First-principles data

According to SevenNet-0 (machine-learned potential), AgSrCl6 (R-3m) has a lowest zone-center optical phonon frequency (negative if imaginary) of -53.07 1/cm. At the PET-OMat-S+D3(BJ) (machine-learned potential) level, GaCuMgTe3 (Cm) shows a lowest zone-center optical phonon frequency (negative if imaginary) of 39.48 1/cm. According to EAM (force field), Au2NiPd3 (P4/mmm) has a lowest zone-center optical phonon frequency (negative if imaginary) of 53.14 1/cm. According to r2SCAN+D3(BJ), C8H4Cl2N2 (C2/c) (under an applied pressure of 4 GPa) has a lowest zone-center optical phonon frequency (negative if imaginary) of 59.71 1/cm. At the PET-OMAD-S (machine-learned potential) level, SnAl5Pd3Ru3 (Cmm2) shows a lowest zone-center optical phonon frequency (negative if imaginary) of 66.91 1/cm. According to EAM (force field), CuPd3Pt2 (P4/mmm) has a lowest zone-center optical phonon frequency (negative if imaginary) of 59.83 1/cm. At the PBEsol level, Cu3Pt4 (I4/mmm) shows a lowest zone-center optical phonon frequency (negative if imaginary) of 54.12 1/cm. According to LDA, S (P3_221) (remark: doubtful: it relaxed to a cell whose proportions differ from the given one's by over 8%) has a lowest zone-center optical phonon frequency (negative if imaginary) of 177.1 1/cm. At the SevenNet-0 (machine-learned potential) level, ZnSiO3 (Amm2) shows a lowest zone-center optical phonon frequency (negative if imaginary) of 76.37 1/cm. According to CHGNet 0.3.0 (machine-learned potential), LaNi2TaO6 (R3) has a lowest zone-center optical phonon frequency (negative if imaginary) of 88.74 1/cm. According to LDA, COSe (R3m) has a lowest zone-center optical phonon frequency (negative if imaginary) of 94.12 1/cm. At the MACE-MPA-0 (machine-learned potential) level, OsO3 (P6/mmm) shows a lowest zone-center optical phonon frequency (negative if imaginary) of 215.6 1/cm. At the PET-OMat-S (machine-learned potential) level, Zn3Pt2Sr (C2/m) shows a lowest zone-center optical phonon frequency (negative if imaginary) of 41.58 1/cm. According to MACE-MPA-0 (machine-learned potential), NiCoRuTa (Pmmm) has a lowest zone-center optical phonon frequency (negative if imaginary) of 107.8 1/cm. According to LDA, Bi2SiN2O2 (P-3m1) has a lowest zone-center optical phonon frequency (negative if imaginary) of 64.44 1/cm. At the PET-OMat-S (machine-learned potential) level, ordered Mg0.6Hg0.4S0.8Te0.2 (Imm2) shows a lowest zone-center optical phonon frequency (negative if imaginary) of 22.15 1/cm.